Calculated properties

formula; space group; method; volume [Å³/atom]
orthorhombic LaCo₃Pd₂; Cmmm; MACE-MPA-0 (machine-learned potential); 16.7